{"compound": "rhombohedral Rh-Zn compound Rh₃Zn₂", "space_group": "R3̄m, rhombohedral", "method": "MACE-MPA-0 (machine-learned potential)", "E_f [eV atom⁻¹]": -0.07}
{"compound": "trigonal ordered AlP₀.₅As₀.₅", "space_group": "P3̄m1, trigonal", "method": "DFT-PBEsol", "E_f [eV atom⁻¹]": -0.32}
{"compound": "monoclinic neodymium manganese gallium oxide (Nd₂MnGaO₆)", "space_group": "P2₁/c, monoclinic", "method": "PBE+U", "E_f [eV atom⁻¹]": -3.00}
{"compound": "Zr4WMn5", "space_group": "P4/mmm", "method": "rev-vdW-DF2", "remark": "doubtful: it includes the strain energy of another functional's geometry", "E_f [eV atom⁻¹]": -0.08}
{"compound": "monoclinic barium calcium aluminum oxide (BaCaAl₂O₅)", "space_group": "Cm, monoclinic", "method": "DFT-PBEsol", "E_f [eV atom⁻¹]": -3.00}
{"compound": "rhombohedral rubidium indium bismuth hydride (RbInBiH)", "space_group": "R3m, rhombohedral", "method": "RPA@r²SCAN", "E_f [eV atom⁻¹]": -0.26}
{"compound": "rhombohedral hafnium tin platinum selenide (HfSnPtSe₆)", "space_group": "R3, rhombohedral", "method": "DFT (LDA)", "remark": "doubtful: it includes the strain energy of another functional's geometry", "E_f [eV atom⁻¹]": -0.61}
{"compound": "Ta2Co9Ni", "space_group": "P4/mmm", "method": "DFT-r2SCAN", "E_f [eV atom⁻¹]": -0.05}
{"compound": "tetragonal ruthenium nickel aluminum carbide (RuNi₂AlC)", "space_group": "P4/mmm, tetragonal", "method": "DFT (LDA)", "E_f [eV atom⁻¹]": -0.22}
{"compound": "orthorhombic tin platinum telluride (SnPtTe₄)", "space_group": "Imma, orthorhombic", "method": "PET-OMat-S (machine-learned potential)", "E_f [eV atom⁻¹]": -0.27}
{"compound": "triclinic AuAg₃Sb₄Te₄", "space_group": "P1̄, triclinic", "system": "P-1 order with 50% unlike pairs", "method": "DFT-PBEsol", "E_f [eV atom⁻¹]": -0.01}
{"compound": "Ge2O3", "space_group": "Pnma", "method": "SevenNet-0 (machine-learned potential)", "remark": "doubtful: it includes the strain energy of another functional's geometry", "E_f [eV atom⁻¹]": -1.37}
{"compound": "cubic ScCaRaSbO₆", "space_group": "F4̄3m, cubic", "method": "DFT-r2SCAN", "E_f [eV atom⁻¹]": -2.87}
{"compound": "orthorhombic hafnium nickel silicide (HfNiSi₂)", "space_group": "Pmn2₁, orthorhombic", "method": "DFT-PBEsol", "E_f [eV atom⁻¹]": -0.65}
{"compound": "orthorhombic cadmium chromium aluminum oxide (Cd₂CrAlO₅)", "space_group": "Ima2, orthorhombic", "method": "PBE+U", "E_f [eV atom⁻¹]": -2.01}
{"compound": "monoclinic Pb₂Cs₂STe₂", "space_group": "C2/m, monoclinic", "method": "SCAN", "remark": "doubtful: it includes the strain energy of another functional's geometry", "E_f [eV atom⁻¹]": -0.81}
{"compound": "tetragonal ordered In₀.₅Al₀.₅Ag₃", "space_group": "P4/mmm, tetragonal", "method": "DFT-r2SCAN", "E_f [eV atom⁻¹]": -0.03}
{"compound": "monoclinic indium aluminum phosphide (In₅AlP₆)", "space_group": "Pm, monoclinic", "method": "DFT-r2SCAN", "E_f [eV atom⁻¹]": -0.42}
{"compound": "orthorhombic Sn₄CuLiZrHf", "space_group": "Pmm2, orthorhombic", "method": "DFT-PBEsol", "E_f [eV atom⁻¹]": -0.38}
{"compound": "monoclinic NiSiS₂Se", "space_group": "C2/m, monoclinic", "method": "OFR2", "remark": "doubtful: it includes the strain energy of another functional's geometry", "E_f [eV atom⁻¹]": -0.51}
{"compound": "tetragonal Ti-Ru-Fe compound Ti₅RuFe₄", "space_group": "P4/mmm, tetragonal", "method": "DFT-HSE06", "remark": "doubtful: it includes the strain energy of another functional's geometry", "E_f [eV atom⁻¹]": -0.20}
{"compound": "trigonal strontium iridium platinum oxide (Sr₂IrPtO₆)", "space_group": "P3̄m1, trigonal", "method": "MACE-MPA-0 (machine-learned potential)", "E_f [eV atom⁻¹]": -1.62}
{"compound": "MgTi2B6", "space_group": "P6/mmm", "method": "SCAN", "remark": "doubtful: it includes the strain energy of another functional's geometry", "E_f [eV atom⁻¹]": -0.73}
{"compound": "CdPbAs2", "space_group": "Amm2", "method": "SG4", "remark": "doubtful: it includes the strain energy of another functional's geometry", "E_f [eV atom⁻¹]": 0.16}
{"compound": "orthorhombic Ta-Ag-Au-Zn compound Ta₃AgAu₂Zn₆", "space_group": "Cmmm, orthorhombic", "method": "DFT-HSE06", "E_f [eV atom⁻¹]": -0.09}
{"compound": "tetragonal ordered Hf₀.₅Zr₀.₅In₃", "space_group": "P4/nmm, tetragonal", "method": "DFT-r2SCAN", "E_f [eV atom⁻¹]": -0.24}
{"compound": "monoclinic copper tungsten sulfide (Cu₂WS₅)", "space_group": "C2/m, monoclinic", "method": "DFT-r2SCAN", "E_f [eV atom⁻¹]": -0.27}
{"compound": "Pb3Cd2Se5", "space_group": "R-3m", "method": "DFT-r2SCAN", "E_f [eV atom⁻¹]": -0.66}
{"compound": "orthorhombic La-Ir-Rh-Pt compound LaIrRhPt₃", "space_group": "Imma, orthorhombic", "method": "DFT-HSE06", "E_f [eV atom⁻¹]": -0.70}
{"compound": "monoclinic CdAu₂SiS₃Te", "space_group": "Cm, monoclinic", "method": "PBEsol+D3(BJ)", "remark": "doubtful: it includes the strain energy of another functional's geometry", "E_f [eV atom⁻¹]": -0.18}
{"compound": "Fe5CoGa2", "space_group": "Pbam", "method": "GAM", "remark": "doubtful: it includes the strain energy of another functional's geometry", "E_f [eV atom⁻¹]": -0.17}
{"compound": "orthorhombic Co₂Nb₂GeSi", "space_group": "Pmc2₁, orthorhombic", "method": "OFR2", "remark": "doubtful: it includes the strain energy of another functional's geometry", "E_f [eV atom⁻¹]": -0.61}